Simulation summary

crystal  system  functional  remark  electric quadrupole coupling constant C_Q of the ²H nucleus [MHz]  asymmetry ηQ of the quadrupole coupling tensor
a-In–Ga–Zn–O with cation ratio In:Ga:Zn = 1:3:6  H atom (neighbours Ga at 1.56 Å (which has 3 O); nearest O at 2.71 and 2.74 Å) at an O vacancy holding one H (charge -1; as H on metal; the missing O was bonded to 1 Ga and 3 Zn; nearest metals Ga at 1.7 Å, Zn at 2.0 Å, Zn at 2.7 Å, Zn at 3.1 Å and Zn at 3.2 Å)  HSE06 on r²SCAN geometries  such values missed their lab check, which had only other elements; a learned potential made the glass; it may ionize in a larger cell; metals trap two of the electrons, and in HSE06 such forms are almost never as stable as charge +1  0.073  0.07
amorphous InGaZnO4  H atom (of a hydroxyl; nearest O at 0.971 and 1.97 Å; its O has Zn at 2.07 Å (which has 5 O), In at 2.30 Å (5 O)) at interstitial H (charge -1; as a hydroxyl; nearest metals Zn at 2.4 Å, Ga at 2.4 Å, Zn at 2.5 Å, In at 2.7 Å and In at 2.8 Å)  HSE06 on r²SCAN geometries  such values missed their lab check, which had only other elements; a learned potential made the glass; metals trap two of the electrons, and in HSE06 such forms are almost never as stable as charge +1  0.278  0.04
a-In–Ga–Zn–O with cation ratio In:Ga:Zn = 2:2:1  H atom (neighbours In at 1.89 Å (which has 5 O), In at 2.04 Å (5 O), In at 2.22 Å (5 O); nearest O at 2.53 and 2.60 Å) at interstitial H (charge -1; as H on metal; nearest metals In at 1.9 Å, In at 2.0 Å, In at 2.2 Å, Zn at 2.9 Å and Ga at 3.2 Å)  HSE06 on r²SCAN geometries  such values missed their lab check, which had only other elements; a learned potential made the glass; usually not the lowest form at this charge  0.032  0.76
amorphous In-Ga-Zn oxide (In:Ga:Zn = 2:3:1)  H atom (of a hydroxyl; nearest O at 0.981 and 1.86 Å; its O has In at 2.15 Å (which has 6 O), In at 2.24 Å (6 O), In at 2.39 Å (5 O)) at interstitial H (charge +1; as a hydroxyl; nearest metals Ga at 2.6 Å, In at 2.6 Å, Ga at 2.7 Å, In at 2.8 Å and In at 3.0 Å)  r²SCAN  such values missed their lab check, which had only other elements; a learned potential made the glass  0.244  0.03
amorphous oxide of In and Zn in the atomic ratio 1:2  H atom (neighbours In at 1.79 Å (which has 4 O), In at 2.16 Å (5 O), In at 2.44 Å (3 O); nearest O at 2.60 and 2.72 Å) at an O vacancy holding one H (charge -1; as H on metal; the missing O was bonded to 4 In; nearest metals In at 1.9 Å, In at 2.2 Å, In at 2.3 Å, In at 2.7 Å and Zn at 2.9 Å)  HSE06 on r²SCAN geometries  such values missed their lab check, which had only other elements; a learned potential made the glass; it may ionize in a larger cell; metals trap two of the electrons, and in HSE06 such forms are almost never as stable as charge +1  0.061  0.19
amorphous oxide of Ga and Zn in the atomic ratio 1:5  H atom (of a hydroxyl; nearest O at 0.970 and 2.76 Å; its O has Zn at 1.98 Å (which has 4 O), Zn at 2.02 Å (4 O), Zn at 2.06 Å (4 O)) at interstitial H (charge -1; as a hydroxyl; nearest metals Zn at 2.5 Å, Zn at 2.5 Å, Zn at 2.6 Å, Zn at 2.6 Å and Zn at 3.1 Å)  r²SCAN  such values missed their lab check, which had only other elements; a learned potential made the glass; metals trap two of the electrons, and in HSE06 such forms are almost never as stable as charge +1; includes a lasting rearrangement of the glass  0.287  0.01
a-In–Ga–Zn–O with cation ratio In:Ga:Zn = 4:2:3  H atom (neighbours In at 1.92 Å (which has 5 O), In at 2.28 Å (5 O), In at 2.34 Å (5 O); nearest O at 2.63 and 2.74 Å) at an O vacancy holding one H (charge +1; as H on metal; the missing O was bonded to 3 In and 1 Zn; nearest metals In at 2.1 Å, In at 2.3 Å, Zn at 2.3 Å, In at 2.4 Å and Zn at 3.2 Å)  r²SCAN  such values missed their lab check, which had only other elements; a learned potential made the glass  0.025  0.19
amorphous In-Zn oxide (In:Zn = 1:1)  H atom (of a hydroxyl; nearest O at 1.010 and 1.59 Å; its O has Zn at 1.99 Å (which has 4 O), In at 2.19 Å (4 O), In at 2.35 Å (6 O)) at an O vacancy holding two H (charge +2; as one H on metal and a hydroxyl; the missing O was bonded to 2 In and 1 Zn; nearest metals Zn at 1.9 Å, In at 2.0 Å, In at 2.3 Å, In at 3.2 Å and In at 3.4 Å)  r²SCAN  such values missed their lab check, which had only other elements; a learned potential made the glass  0.166  0.05
a-In–Ga–Zn–O with cation ratio In:Ga:Zn = 2:1:1  H atom (neighbours Zn at 1.72 Å (which has 3 O), In at 1.80 Å (4 O); nearest O at 2.48 and 2.63 Å) at an O vacancy holding two H (charge +2; as one H on metal and a hydroxyl; the missing O was bonded to 1 In, 1 Ga and 2 Zn; nearest metals In at 1.8 Å, Zn at 2.0 Å, Zn at 2.2 Å, Ga at 2.4 Å and Zn at 3.6 Å)  r²SCAN  such values missed their lab check, which had only other elements; a learned potential made the glass  0.084  0.07
non-crystalline Ga2O3  H atom (neighbours Ga at 1.71 Å (which has 4 O), Ga at 1.77 Å (4 O); nearest O at 2.65 and 2.66 Å) at an O vacancy holding one H (charge +1; as H on metal; the missing O was bonded to 3 Ga; nearest metals Ga at 1.7 Å, Ga at 1.9 Å, Ga at 2.5 Å, Ga at 3.1 Å and Ga at 3.5 Å)  HSE06 on r²SCAN geometries  such values missed their lab check, which had only other elements; a learned potential made the glass  0.065  0.37
a-In–Ga–Zn–O with cation ratio In:Ga:Zn = 10:1:1  H atom (of a hydroxyl; nearest O at 0.971 and 2.00 Å; its O has In at 2.19 Å (which has 6 O), In at 2.19 Å (7 O), In at 2.40 Å (6 O)) at interstitial H (charge -1; as a hydroxyl; nearest metals Ga at 2.4 Å, In at 2.4 Å, Zn at 2.6 Å, In at 2.8 Å and In at 3.1 Å)  HSE06 on r²SCAN geometries  such values missed their lab check, which had only other elements; a learned potential made the glass; metals trap two of the electrons, and in HSE06 such forms are almost never as stable as charge +1; includes a lasting rearrangement of the glass  0.275  0.06
non-crystalline In2O3  H atom (neighbours In at 1.83 Å (which has 4 O), In at 2.20 Å (5 O); nearest O at 2.83 and 2.92 Å) at an O vacancy holding one H (charge +1; as H on metal; the missing O was bonded to 3 In; nearest metals In at 2.1 Å, In at 2.3 Å, In at 3.1 Å, In at 3.7 Å and In at 3.9 Å)  LAK on r²SCAN geometries  such values missed their lab check, which had only other elements; a learned potential made the glass; includes a lasting rearrangement of the glass  0.042  0.51